Computed values

Calculations on Al2BN2P (P3m1) with rSCAN yield a density of states within about 0.4 eV of the Fermi energy of 0.121 states/eV per atom.
Calculations on Co5B2 (C2/c) with vdW-DF yield a density of states within about 0.4 eV of the Fermi energy of 1.042 states/eV per atom, a spin polarisation near the Fermi level of -54.20 % and a largest local magnetic moment (spin contribution) of 1.127 μB.